Q: What does transition-state theory on RPBE with r²SCAN+rVV10's prefactor give for a single niobium adatom at an A-type step, with its square microfacet, on Ir(111) (remark: the same calculation in r2SCAN+rVV10 missed its lab check on barriers)?
A: The rate per path of descending the step by a hop (25 °C) is 1.8e-05 s⁻¹, the rate per path of descending the step by a hop (100 °C) is 0.051 s⁻¹, the rate per path of descending the step by a hop (250 °C) is 440 s⁻¹ and the rate per path of descending the step by a hop (400 °C) is 68000 s⁻¹.

Task: estimate the transition-state theory on r²SCAN+rVV10 with PBEsol's prefactor result for an isolated Pt adatom at the B-type step (triangular microfacet) on Pd(111) (remark: this method missed its lab check on barriers; the adatom is metastable, as it's lower once it enters or rearranges the surface; the slab's magnetism may be an artefact).
Answer: rate per path of descending the step by a hop (25 °C) 0.74 s⁻¹, rate per path of descending the step by a hop (100 °C) 230 s⁻¹, rate per path of descending the step by a hop (250 °C) 160000 s⁻¹ and rate per path of descending the step by a hop (400 °C) 5.9e+06 s⁻¹

Task: estimate the transition-state theory on r²SCAN+rVV10 with PBEsol's prefactor result for a single platinum adatom at an A-type step, with its square microfacet, on Ti(0001) (remark: this method missed its lab check on barriers; the search for paths was incomplete).
Answer: rate per path of descending the step by a hop (25 °C) 7.8e-10 s⁻¹, rate per path of descending the step by a hop (100 °C) 1.5e-05 s⁻¹, rate per path of descending the step by a hop (250 °C) 1.2 s⁻¹ and rate per path of descending the step by a hop (400 °C) 610 s⁻¹

Q: What does transition-state theory on RPBE with r²SCAN+rVV10's prefactor give for a single Cr adatom at an A step (with a square microfacet) of Ag(111) (remark: the same calculation in r2SCAN+rVV10 missed its lab check on barriers)?
A: The rate per path of descending the step by a hop (25 °C) is 480000 s⁻¹, the rate per path of descending the step by a hop (100 °C) is 1e+07 s⁻¹, the rate per path of descending the step by a hop (250 °C) is 3.3e+08 s⁻¹ and the rate per path of descending the step by a hop (400 °C) is 2.3e+09 s⁻¹.

Task: estimate the transition-state theory on RPBE with r²SCAN+rVV10's prefactor result for an isolated Fe adatom at the B-type step (triangular microfacet) on Au(111) (remark: the same calculation in r2SCAN+rVV10 missed its lab check on barriers).
Answer: rate per path of descending the step by a hop (25 °C) 56000 s⁻¹, rate per path of descending the step by a hop (100 °C) 2e+06 s⁻¹, rate per path of descending the step by a hop (250 °C) 1.2e+08 s⁻¹ and rate per path of descending the step by a hop (400 °C) 1.2e+09 s⁻¹

Q: What does transition-state theory on PBEsol give for a single Ta adatom at a close-packed step on the Rh(100) surface (remark: the same calculation in r2SCAN+rVV10 missed its lab check on barriers)?
A: The rate per path of descending the step by a hop (25 °C) is 9.4e-24 s⁻¹, the rate per path of descending the step by a hop (100 °C) is 1.2e-16 s⁻¹, the rate per path of descending the step by a hop (250 °C) is 1.5e-08 s⁻¹ and the rate per path of descending the step by a hop (400 °C) is 0.00044 s⁻¹.

Task: estimate the transition-state theory on RPBE with r²SCAN+rVV10's prefactor result for a single Sb adatom at an A step (with a square microfacet) of Cu(111) (remark: the same calculation in r2SCAN+rVV10 missed its lab check on barriers).
Answer: rate per path of descending the step by a hop (25 °C) 120 s⁻¹, rate per path of descending the step by a hop (100 °C) 12000 s⁻¹, rate per path of descending the step by a hop (250 °C) 2.5e+06 s⁻¹ and rate per path of descending the step by a hop (400 °C) 4.7e+07 s⁻¹

Q: What does transition-state theory on r²SCAN+rVV10 with PBEsol's prefactor give for an isolated Au adatom at the B-type step (triangular microfacet) on Pt(111) (remark: this method missed its lab check on barriers; the slab's magnetism may be an artefact)?
A: The rate per path of descending the step by a hop (25 °C) is 1.7e+06 s⁻¹, the rate per path of descending the step by a hop (100 °C) is 2.6e+07 s⁻¹, the rate per path of descending the step by a hop (250 °C) is 6.1e+08 s⁻¹ and the rate per path of descending the step by a hop (400 °C) is 3.5e+09 s⁻¹.